DFT results

With hybrid DFT (HSE06), we obtain for substitutional Sb at a Si dangling-bond site back-bonded to three N atoms near the SiO2/Si3N4 interface (2.0 Å deep in a-Si3N4, measured from interface 1) (remark: one site in one model; not checked against measurements) a passivation reaction energy (negative if exothermic) exchanging atoms with rhombohedral Sb and Si (Fermi level at mid-gap of amorphous Si3N4) of 1.03 eV.
Calculations on a Si DB (three O back bonds) with the DB atom replaced by Sb near the interface of SiO2 on the (0001) and (000-1) faces of 4H-SiC (depth 4.6 Å from interface 1 into amorphous SiO2, 4H-SiC Si face (0001)) with DFT (r2SCAN) (remark: one site in one model; not checked against measurements) yield a passivation reaction energy (negative if exothermic) exchanging atoms with rhombohedral Sb and Si (Fermi level at mid-gap of 4H-SiC) of 1.48 eV.